Simulation summary

According to DFT (PBEsol), double perovskite Ba$_{2}$ScNbO$_{6}$ in Fm-3m (+0.8% biaxial strain in the (001) plane) has an energy relative to the unstrained cell of 1.637 meV/atom and a mean in-plane stress, positive in tension of 2.586 GPa.
According to r2SCAN meta-GGA, ZrGeO4 in P321 (at 0.5 GPa) has an electron effective mass of 0.64 electron masses.
According to HSE06 hybrid DFT, a sheet of HfZrTe2Se2 (-0.8% biaxial strain in its plane) (remark: doubtful: the step to a band edge, which was taken from another method's bands, may not hold here) has a calculated band gap of 0.0 eV.
According to PW91, the barium lead zirconium oxide BaPbZr$_{2}$O$_{6}$ in Pmm2 (+3% biaxial strain in the (001) plane) has a calculated band gap of 3.0 eV.